Formula, Method, Result, measured
stishovite (SiO2), DFT (r2SCAN), density 4.27 g/cm³; cohesive energy 6.33 eV/atom, "density 4.287 g/cm³ (stishovite), cohesive energy 1809.7 kJ/mol (stishovite, 298 K, enthalpy of atomisation from thermochemical data)"
orthorhombic perovskite LaYO3, DFT (r2SCAN), density 6.00 g/cm³; energy above competing phases 16 meV/atom; cohesive energy 7.08 eV/atom, -